Computed values

Task: estimate the GGA-PBEsol result for the gallium aluminum arsenide GaAl2As3 in No. 44 (at 3 GPa) (remark: without LO-TO splitting).
Answer: highest zone-center phonon 374 cm⁻¹